Computed values

Q: What does r2SCAN give for a Ga atom (neighbours O at 1.83, 1.91, 1.92 and 1.99 Å; H at 1.76 Å; nearest metal Ga at 2.93 Å; 1.76 Å from the defect) at an O vacancy holding one H (charge -1; as H on metal; the missing O was bonded to 1 In, 2 Ga and 1 Zn; nearest metals Zn at 1.6 Å, Ga at 2.0 Å, Ga at 2.1 Å, In at 2.5 Å and Ga at 2.9 Å) in amorphous InGaZnO_x (In/Ga/Zn molar ratio 2/3/1) (remark: not checked against measurements; a learned potential made the glass; it may ionize in a larger cell; metals trap two of the electrons, and in HSE06 such forms are almost never as stable as charge +1; without the cell's charged background, about 0.2 eV higher per unit of positive charge; with the core hole its sign may differ)?
A: The Ga 1s binding energy shift without final-state effects, relative to the Ga average in the defect-free film is -0.12 eV and the Ga 1s binding energy shift in the initial-state approximation, relative to the same atom without the defect is -0.23 eV.